Calculated properties

Crystal  Space group  measured  Functional  Result
NaHg  Pm-3m, No. 221  NaHg (Cmcm): formation enthalpy -43 kJ/mol, or -0.223 eV/atom (298 K)  r2SCAN meta-GGA  heat of formation -0.3 eV atom⁻¹
CaPd2Al2  P4/nmm, No. 129  -  GGA-PBEsol  heat of formation -0.8 eV atom⁻¹
YRh3B2  P6/mmm, No. 191  -  r²SCAN+rVV10  volumetric mass density 8.94 g/cm3; formation energy with respect to competing phases -4 meV per atom; crystal binding energy relative to isolated atoms 6.51 eV atom⁻¹; density of states at the Fermi level 0.36 per eV per atom
InBF4  I41/amd  -  r²SCAN+rVV10  net spin moment 0.0 μ_B/atom
Ir3Zn2Ge  P-62m, No. 189  -  r2SCAN meta-GGA  heat of formation -0.2 eV atom⁻¹
CsCd4As2I3  P-4m2  -  r²SCAN+rVV10  conduction-band effective mass 0.16 m0
Th3Tc2Ge3  Cmcm  -  r2SCAN meta-GGA  r.m.s. velocity on the Fermi surface 1.74 10⁵ m/s
Sc2Ta4O2Se11  P-1, No. 2  -  GGA-PBEsol  volumetric mass density 6.62 g/cm3
RbLaSe2  R-3m, No. 166  -  r²SCAN+rVV10  volumetric mass density 4.72 g/cm3; formation energy with respect to competing phases -141 meV per atom; crystal binding energy relative to isolated atoms 4.70 eV atom⁻¹
Cu2InCrS4  Cm, No. 8  -  r2SCAN meta-GGA  volumetric mass density 4.89 g/cm3; formation energy with respect to competing phases 59 meV per atom; crystal binding energy relative to isolated atoms 3.84 eV atom⁻¹
La2Au2Cd  P4/mbm  -  r2SCAN meta-GGA  net spin moment 0.0 μ_B/atom
RbCrCl3  C2/m, No. 12  -  r²SCAN+rVV10  volumetric mass density 3.16 g/cm3; crystal binding energy relative to isolated atoms 3.54 eV atom⁻¹
Mg5In  P-3m1  -  r2SCAN meta-GGA  atomic volume 23 Å^3/atom
CdSnSiS4  I-4, No. 82  -  r2SCAN meta-GGA  optical dielectric constant calculated with r2SCAN 8.13
BiCdO2Cl  P21/m  -  r²SCAN+D4, averaged at 300 K  mean hole effective mass mh* 2.96 m0
vacancy-ordered double perovskite Cs2PdI6  -  -  HSE06 hybrid DFT  computed band gap 0.5 eV